Relaxed structures from a DFT study of W on Mg's site in MgZnSe2 (P-4m2)

They can include metastable forms and reference structures, such as a clean host or a free molecule. Learned potentials proposed many of the starting structures, and made any amorphous part.

A periodic cell (Mg11Se24WZn12, charge -1, net moment 3 μB), relaxed in DD-RSH-CAM:
48
Lattice="-4.0806 -8.1612 -5.8158 4.0806 -8.1612 5.8158 -8.1612 4.0806 5.8158" pbc="T T T"
Zn -6.151 -7.181 -3.74
Se -6.203 -4.186 -1.562
Se -2.017 -12.235 -1.487
Se -6.112 -8.194 -1.467
Se -2.065 -4.03 -1.455
Se -1.99 -8.131 -1.436
Mg -8.202 -4.034 -0.068
Mg -4.226 -4.047 -0.054
Mg -8.157 -8.09 -0.015
Mg -4.074 -8.14 0.019
Mg -0.011 -3.946 0.016
Mg -4.057 -12.218 0.054
Se -4.078 -10.169 1.545
Se -0.072 -10.231 1.477
Se -8.136 -6.063 1.51
Se -4.048 -6.081 1.502
Se -0.008 -6.031 1.477
Se -8.084 -2.027 1.515
Se -4.056 -2.04 1.518
Se 0.228 -14.255 1.566
Se 0.056 -1.914 1.576
Zn -2.024 -6.154 2.937
Zn -6.082 -6.095 2.9
Zn -6.069 -2.013 2.917
Zn -2.06 -10.275 3.032
Zn -6.122 -10.237 2.955
Zn -10.121 -6.067 2.961
Zn -2.032 -2.065 2.954
Zn -10.046 -2.007 2.985
Se 1.946 -8.183 4.042
Se -1.937 -8.17 4.344
Se -6.071 -8.14 4.298
Se -6.096 -4.06 4.333
Se -2.003 -4.109 4.329
Se -6.139 0.041 4.331
Se -6.358 -12.196 4.456
Mg -8.102 -8.202 5.815
Mg -4.004 -8.17 5.793
Mg -4.05 -4.062 5.823
Mg 0.182 -8.097 5.885
W 3.59 -8.062 5.941
Mg -8.113 -4.06 5.872
Se -4.089 -6.127 7.287
Se -4.045 -1.99 7.292
Se -0.158 -6.048 7.371
Zn -6.155 -6.239 8.583
Zn -6.099 -1.939 8.63
Zn -2.129 -6.018 8.812

A periodic cell (Mg11Se24WZn12, charge -2, net moment 4 μB), relaxed in DD-RSH-CAM with forces of up to 0.14 eV/Å left:
48
Lattice="-4.0806 -8.1612 -5.8158 4.0806 -8.1612 5.8158 -8.1612 4.0806 5.8158" pbc="T T T"
Zn -6.146 -7.111 -3.734
Zn -2.059 -10.169 -2.918
Se -2.069 -12.248 -1.535
Se -6.118 -8.208 -1.468
Se -6.199 -4.147 -1.534
Se -1.971 -8.175 -1.443
Se -2.021 -4.024 -1.4
Mg -8.204 -4.03 -0.054
Mg -4.073 -12.225 0.043
Mg -8.156 -8.106 -0.011
Mg -4.065 -8.134 -0.008
Mg -4.201 -4.035 -0.049
W -0.447 -15.888 0.072
Mg 0.017 -3.939 0.073
Se -0.096 -10.329 1.399
Se -4.071 -10.16 1.526
Se -8.155 -6.07 1.511
Se -4.064 -6.087 1.502
Se -0.012 -6.075 1.453
Se -8.06 -2.027 1.533
Se -4.031 -2.016 1.511
Se 0.03 -1.858 1.481
Se 0.247 -14.133 1.779
Zn 1.938 -10.356 2.764
Zn -6.117 -10.235 2.94
Zn -2.016 -6.169 2.926
Zn -6.105 -6.109 2.907
Zn -1.972 -2.064 2.911
Zn -6.034 -2.002 2.919
Zn -2.027 -10.261 3.001
Zn -9.98 -2.003 3.056
Se 1.984 -8.267 4.024
Se -6.082 -8.154 4.301
Se -6.092 -4.062 4.331
Se -2.02 -4.111 4.311
Se -6.14 0.046 4.338
Se -1.911 -8.168 4.358
Se -6.341 -12.155 4.467
Mg -8.171 -8.412 5.758
Mg -4 -8.181 5.785
Mg -4.047 -4.079 5.834
Mg 0.28 -8.048 5.888
Mg -8.113 -4.123 5.88
Se -4.125 -6.151 7.289
Se -4.062 -2.003 7.297
Se -0.223 -6.022 7.393
Zn -6.119 -2.041 8.687
Zn -2.185 -5.989 8.833

A periodic cell (Mg11Se24WZn12, charge -3, net moment 3 μB), relaxed in DD-RSH-CAM:
48
Lattice="-4.0806 -8.1612 -5.8158 4.0806 -8.1612 5.8158 -8.1612 4.0806 5.8158" pbc="T T T"
Zn -6.137 -7.077 -3.807
Zn -2.134 -10.068 -2.977
Se -2.177 -12.062 -1.591
Se -6.191 -4.13 -1.57
Se -6.155 -8.177 -1.519
Se -1.982 -8.16 -1.416
Se -2.026 -4.095 -1.393
Mg -0.113 -12.572 -0.12
Mg -8.188 -4.033 -0.079
Mg -4.208 -4.027 -0.06
Mg -4.124 -12.183 -0.01
Mg -8.17 -8.117 0.004
Mg -4.108 -8.107 -0.035
Mg -0.009 -4.03 0.135
Mg 0.018 -8.138 0.155
Se -0.085 -10.376 1.345
Se -0.038 -1.814 1.397
Se -4.052 -10.136 1.503
Se -8.182 -6.055 1.495
Se -4.114 -6.073 1.493
Se -8.063 -2.03 1.512
Se -4.073 -2.005 1.502
Se 0.063 -6.078 1.566
Se 0.273 -14.165 1.763
Zn 1.918 -10.471 2.743
Zn -1.988 -6.15 2.845
Zn -6.08 -10.218 2.908
Zn -6.138 -6.096 2.919
Zn -2.001 -2.055 2.887
Zn -6.055 -2.007 2.936
Zn -1.987 -10.244 2.952
Zn -9.977 -2.041 3.063
Se 1.88 -8.436 4.005
Se -1.943 -8.159 4.314
Se -6.112 -8.142 4.3
Se -2.094 -4.099 4.289
Se -6.315 -12.169 4.428
Se -6.143 -4.057 4.353
Se -6.162 0.041 4.353
Mg -4.019 -8.185 5.75
Mg 0.243 -8.054 5.843
W 3.611 -7.711 5.788
Mg -4.093 -4.078 5.857
Se -4.132 -6.178 7.277
Se -0.236 -6.003 7.342
Se -4.033 -2.006 7.303
Zn -2.18 -6.015 8.814
Zn -5.192 -2.067 9.546

A periodic cell (Mg11Se24WZn12, charge -4, net moment 2 μB), relaxed in DD-RSH-CAM:
48
Lattice="-4.0806 -8.1612 -5.8158 4.0806 -8.1612 5.8158 -8.1612 4.0806 5.8158" pbc="T T T"
Zn -2.043 -10.207 -2.874
Zn -6.416 -6.052 -2.695
Se -2.026 -4.088 -1.574
Se -1.997 -12.264 -1.51
Se -1.983 -8.149 -1.491
Se -6.148 -8.197 -1.417
Se -6.313 -3.97 -1.344
Mg -4.06 -4.026 -0.143
Mg -4.015 -8.216 0.007
Mg -0.094 -3.899 -0.017
Mg -3.987 -12.203 0.066
Mg -8.152 -8.112 0.119
Mg -8.598 -3.904 0.078
Se 0.055 -10.292 1.425
Se -4.018 -6.059 1.411
Se -0.011 -6.058 1.424
Se 0.095 -1.816 1.436
Se -4.111 -10.191 1.529
Se -8.128 -6.025 1.525
Se -3.95 -2.046 1.498
Se -7.927 -1.9 1.55
Se -0.346 -14.159 1.834
Zn -10.269 -2.989 2.004
Zn -2.032 -10.279 2.782
Zn 1.989 -6.165 2.911
Zn -2.011 -6.112 2.874
Zn -6.043 -5.989 2.853
Zn -5.966 -1.985 2.929
Zn -1.88 -2.002 2.861
Zn 2.01 -10.179 2.987
Zn -7.162 -10.237 3.847
Se -6.072 -12.537 4.028
Se -1.926 -8.178 4.236
Se -6.013 -7.951 4.233
Se -1.958 -4.069 4.309
Se -6.024 -4.01 4.337
Se 2.256 -8.128 4.352
Se -6.101 -0.035 4.415
Mg -4.022 -8.194 5.717
Mg 0.165 -8.207 5.731
W -7.746 -11.769 5.837
Mg -8.007 -8.528 5.784
Mg -8.117 -4.111 5.81
Mg -3.984 -4.057 5.863
Se -4.172 -6.165 7.227
Se -0.074 -6.209 7.247
Se -4.126 -2.025 7.327
Zn -2.153 -6.369 8.586

A periodic cell (Mg11Se24WZn12), relaxed in DD-RSH-CAM with forces of up to 0.18 eV/Å left:
48
Lattice="-4.0806 -8.1612 -5.8158 4.0806 -8.1612 5.8158 -8.1612 4.0806 5.8158" pbc="T T T"
Zn -6.118 -6.129 -2.903
Se -2.046 -12.235 -1.517
Se -6.118 -8.167 -1.5
Se -2.036 -8.161 -1.498
Se -6.129 -4.086 -1.508
Se -2.055 -4.083 -1.514
Mg -4.076 -12.244 0
Mg -4.078 -8.17 0.004
Mg -8.168 -4.083 0.006
Mg -4.089 -4.086 -0.001
Se -0.002 -14.311 1.478
Se -4.081 -10.21 1.513
Se -0.002 -10.205 1.508
Se -8.16 -6.124 1.502
Se -4.079 -6.126 1.503
Se 0.004 -6.114 1.504
Se -8.161 -2.039 1.502
Se -4.084 -2.048 1.505
Se -0.003 -2.005 1.476
Zn -6.13 -10.193 2.901
Zn -2.04 -10.204 2.911
Zn -10.201 -6.112 2.905
Zn -6.12 -6.119 2.904
Zn -2.039 -6.121 2.903
Zn -10.2 -2.044 2.908
Zn -6.124 -2.043 2.905
Zn -2.044 -2.038 2.907
Se -6.158 -12.238 4.325
Se -6.114 -8.157 4.306
Se -2.022 -8.16 4.306
Se 2.071 -8.16 4.321
Se -6.12 -4.082 4.308
Se -2.03 -4.08 4.303
Se -6.121 0 4.301
Mg -8.16 -8.156 5.798
Mg -4.069 -8.169 5.805
Mg 0.007 -8.162 5.829
W 4.077 -8.159 5.811
Mg -8.155 -4.081 5.819
Mg -4.075 -4.081 5.804
Mg -8.166 0 5.795
Mg -4.085 0.004 5.808
Se -4.078 -6.126 7.301
Se -0.002 -6.117 7.326
Se -4.078 -2.038 7.304
Zn -6.112 -6.124 8.708
Zn -2.048 -6.121 8.713
Zn -6.113 -2.034 8.711

A periodic cell (Mg11Se24WZn12, net moment 4 μB), relaxed in DD-RSH-CAM:
48
Lattice="-4.0806 -8.1612 -5.8158 4.0806 -8.1612 5.8158 -8.1612 4.0806 5.8158" pbc="T T T"
Zn -2.069 -10.19 -2.881
Zn -6.077 -6.146 -2.908
Se -2.034 -12.283 -1.525
Se -6.138 -8.153 -1.47
Se -2.019 -8.168 -1.469
Se -6.147 -4.097 -1.506
Se -2.048 -4.078 -1.469
Mg -4.062 -12.256 -0.004
Mg 0.016 -8.176 0.033
Mg -8.197 -8.12 -0.001
Mg -4.075 -8.14 -0.001
Mg -8.225 -4.056 -0.02
Mg -4.111 -4.077 0.011
Mg -0.015 -4.006 0.036
Se -0.015 -10.276 1.458
Se -4.044 -10.196 1.47
Se -8.21 -6.086 1.506
Se -4.093 -6.113 1.518
Se 0.002 -6.102 1.498
Se -8.144 -2.025 1.495
Se -4.101 -2.038 1.523
Se 0.115 -14.335 1.569
Se -0.098 -1.989 1.6
Zn -6.105 -10.118 2.813
Zn -2.025 -10.223 2.904
Zn -6.151 -6.085 2.899
Zn -2.038 -6.133 2.903
Zn -6.133 -2.002 2.923
Zn -2.124 -2.055 2.992
Zn -10.107 -2.04 2.98
Se -6.156 -12.135 4.221
Se 2.062 -8.269 4.213
Se -1.986 -8.18 4.295
Se -6.107 -8.136 4.28
Se -6.131 -4.053 4.31
Se -2.044 -4.117 4.339
Se -6.154 0.058 4.313
Mg -8.143 -8.258 5.786
Mg -4.049 -8.172 5.77
Mg 0.069 -8.181 5.809
W 4.067 -8.172 5.801
Mg -4.093 -4.089 5.813
Se -4.069 -6.145 7.285
Se 0.041 -6.133 7.318
Se -4.089 -2.022 7.277
Zn -6.13 -6.224 8.639
Zn -2.038 -6.081 8.695
Zn -6.106 -2.077 8.7

A periodic cell (Mg11Se24WZn12, charge -1, net moment 5 μB), relaxed in DD-RSH-CAM with forces of up to 0.16 eV/Å left:
48
Lattice="-4.0806 -8.1612 -5.8158 4.0806 -8.1612 5.8158 -8.1612 4.0806 5.8158" pbc="T T T"
Zn -2.104 -10.186 -2.944
Zn -6.125 -6.1 -2.843
Se -2.08 -12.269 -1.589
Se -6.121 -8.167 -1.469
Se -2.017 -8.204 -1.458
Se -2.033 -4.048 -1.459
Se -6.175 -4.048 -1.428
Mg -4.051 -12.243 0.006
Mg -4.073 -8.162 0.025
Mg -8.171 -8.146 0.003
Mg -8.279 -4.068 0.007
Mg -4.095 -4.062 0.027
Mg 0.002 -3.955 0.03
Se -0.05 -10.375 1.355
Se -0.023 -6.093 1.413
Se -0.014 -1.869 1.441
Se -4.053 -10.206 1.525
Se -8.175 -6.111 1.517
Se -4.066 -6.117 1.532
Se -8.146 -2.036 1.529
Se -4.053 -2.014 1.524
Se 0.079 -14.232 1.759
Zn -6.114 -10.252 2.924
Zn -1.975 -10.209 2.91
Zn -1.991 -6.152 2.922
Zn -6.127 -6.135 2.917
Zn -6.098 -2.019 2.913
Zn -1.983 -2.023 2.89
Zn -10.096 -2.045 3.043
Se 1.955 -8.283 3.991
Se -6.093 -8.191 4.302
Se -1.905 -8.179 4.343
Se -6.109 -4.08 4.309
Se -2.01 -4.083 4.302
Se -6.132 0.028 4.315
Se -6.276 -12.222 4.379
Mg -8.203 -8.466 5.71
Mg -4.004 -8.205 5.76
W 3.673 -7.785 5.783
Mg -8.137 -4.144 5.844
Mg -4.053 -4.096 5.8
Mg 0.268 -8.116 5.854
Se -4.046 -6.169 7.257
Se -4.054 -2.042 7.284
Se 0.004 -6.088 7.371
Zn -6.164 -6.281 8.534
Zn -6.131 -2.06 8.638
Zn -2.066 -6.057 8.757

A periodic cell (Mg11Se24WZn12, charge +1, net moment 1 μB), relaxed in DD-RSH-CAM with forces of up to 0.19 eV/Å left:
48
Lattice="-4.0806 -8.1612 -5.8158 4.0806 -8.1612 5.8158 -8.1612 4.0806 5.8158" pbc="T T T"
Zn -6.168 -6.141 -2.9
Se -2.049 -12.218 -1.516
Se -6.108 -8.172 -1.517
Se -2.032 -8.163 -1.501
Se -6.138 -4.096 -1.531
Se -2.064 -4.103 -1.524
Mg -4.089 -12.223 -0.008
Mg -4.076 -8.172 0.006
Mg -8.144 -4.087 0.017
Mg -4.104 -4.105 -0.012
Se -0.001 -14.336 1.463
Se -4.079 -10.209 1.519
Se 0.009 -10.21 1.512
Se -8.141 -6.133 1.489
Se -4.069 -6.13 1.497
Se 0.021 -6.109 1.506
Se -4.088 -2.055 1.476
Se -8.149 -2.033 1.48
Se 0.003 -1.992 1.458
Zn -2.035 -10.202 2.908
Zn -6.124 -10.143 2.886
Zn -10.144 -6.099 2.909
Zn -6.1 -6.111 2.9
Zn -2.032 -6.117 2.892
Zn -10.151 -2.063 2.905
Zn -6.117 -2.055 2.895
Zn -2.087 -2.037 2.902
Se -6.176 -12.24 4.322
Se -1.995 -8.156 4.291
Se 2.106 -8.16 4.318
Se -6.099 -8.146 4.312
Se -6.117 -4.08 4.302
Se -2.023 -4.072 4.28
Se -6.113 -0.013 4.298
Mg -4.041 -8.157 5.79
Mg -0.002 -8.157 5.84
Mg -8.151 -8.133 5.774
Mg -8.142 -4.08 5.817
Mg -4.067 -4.074 5.783
Mg -8.165 -0.03 5.762
Mg -4.072 -0.005 5.798
Se -4.073 -6.115 7.293
Se -0.016 -6.102 7.312
Se -4.065 -2.043 7.303
Zn -6.099 -6.173 8.686
Zn -2.058 -6.17 8.696
Zn -6.093 -1.982 8.689
W -4.076 -4.083 11.62

A periodic cell (Mg11Se24WZn12, charge +1, net moment 3 μB), relaxed in DD-RSH-CAM:
48
Lattice="-4.0806 -8.1612 -5.8158 4.0806 -8.1612 5.8158 -8.1612 4.0806 5.8158" pbc="T T T"
Zn -6.171 -6.141 -2.859
Se -2.035 -12.255 -1.508
Se -6.121 -8.169 -1.489
Se -2.013 -8.162 -1.466
Se -6.164 -4.085 -1.509
Se -2.048 -4.069 -1.508
Mg -4.085 -12.229 -0.009
Mg -4.074 -8.167 0.009
Mg -8.219 -4.082 -0.007
Mg -4.105 -4.098 -0.011
Se -4.074 -10.208 1.514
Se -0.004 -10.241 1.491
Se -8.159 -6.116 1.494
Se -4.076 -6.126 1.502
Se 0.007 -6.08 1.484
Se -8.162 -2.039 1.484
Se -4.069 -2.039 1.477
Se 0.026 -14.382 1.572
Se 0.029 -1.934 1.555
Zn -2.034 -10.203 2.909
Zn -6.134 -10.14 2.853
Zn -6.111 -6.117 2.9
Zn -2.034 -6.12 2.89
Zn -6.115 -2.047 2.886
Zn -2.092 -2.028 2.936
Zn -10.122 -6.101 2.964
Zn -10.119 -2.059 2.967
Se -6.234 -12.251 4.246
Se 2.139 -8.169 4.205
Se -6.115 -8.165 4.308
Se -1.978 -8.159 4.291
Se -6.119 -4.076 4.29
Se -2.026 -4.079 4.285
Se -6.127 0.002 4.29
Mg -8.152 -8.213 5.808
Mg -4.041 -8.177 5.771
Mg 0.061 -8.162 5.796
W 4.059 -8.154 5.804
Mg -8.126 -4.081 5.834
Mg -4.073 -4.078 5.778
Mg -4.091 0.015 5.798
Mg -8.159 0.055 5.799
Se -4.071 -6.136 7.259
Se 0.018 -6.121 7.302
Se -4.069 -2.031 7.273
Zn -6.097 -6.194 8.634
Zn -6.096 -1.973 8.641
Zn -2.055 -6.183 8.65
